{"formula": "hexagonal ordered Zr₀.₅Ti₀.₅B₂", "sg": "P6/mmm, No. 191", "xc": "HSE06 hybrid DFT", "remark": "doubtful: it includes the strain energy of another functional's geometry", "formation energy [eV/atom]": -1.12}
{"formula": "tetragonal SrGaN", "sg": "P4/nmm, No. 129", "case": "(100) surface, 3.8 Å thin film", "xc": "mBEEF", "remark": "doubtful: it includes the strain energy of another functional's geometry", "surface energy [J/m2]": 0.68}
{"formula": "CaMgPd", "case": "(100) thin film, slab thickness of about 14 Å", "xc": "SG4", "calculated band gap [eV]": 0.00}
{"formula": "rhombohedral TiSiC₂", "sg": "R3m, No. 160", "xc": "DFT (PBEsol)", "shear modulus (Hill average) [GPa]": 58.84, "Young's modulus (Hill average) [GPa]": 160.1, "elastic constant C11 [GPa]": 345.4, "elastic constant C12 [GPa]": 116.9, "elastic constant C13 [GPa]": 102.8}
{"formula": "tetragonal CaRuRhC₂", "sg": "I4̄m2, No. 119", "xc": "r2SCAN meta-GGA", "volume [Å³/atom]": 14.0}
{"formula": "trigonal Ta₂V₂CN₃", "sg": "P3m1, No. 156", "case": "(112̄0) surface, 7.8 Å thin film", "xc": "DFT (PBEsol)", "work function [eV]": 4.00}
{"formula": "CdHgZn4S6", "sg": "P3m1", "case": "neutral Zn vacancy (site 3 of 4), 36-atom cell, from the pure elements", "xc": "DFT (PBEsol)", "formation energy [eV]": 3.91}
{"formula": "hexagonal Y₅Si₃", "sg": "P6₃/mcm, No. 193", "case": "Na_Si center, 8.33% Na doping", "xc": "DFT (PBEsol)", "density of states within about 0.4 eV of the Fermi level [states/eV per atom]": 0.768}